Calculations on InMg₃LiTeSe₄ (P1) with r2SCAN+rVV10 yield a ΔH_f of -1.19 eV per atom.
Calculations on PtLu₆I₁₀ (P-1) with r2SCAN+rVV10 yield a ΔH_f of -1.39 eV per atom.